r2SCAN+rVV10 predicts that a C atom (in a molecule with no bond to the surface; bonded to 3 H and C; C-C 1.53 Å; one of 2 alike) of intact adsorbed Zr(NEtMe)4 on amorphous SiO2 with 4.1 OH groups/nm² (coverage 0.69 per nm²) (remark: one small patch, and a learned potential made the glass; the surface is metastable, as it has a lower form; at best metastable, as a reacted form is lower) has an internuclear distance of the carbon-hydrogen bond of 1.09 angstrom and a height relative to the topmost heavy atom of the surface before adsorption of 5.4 angstrom.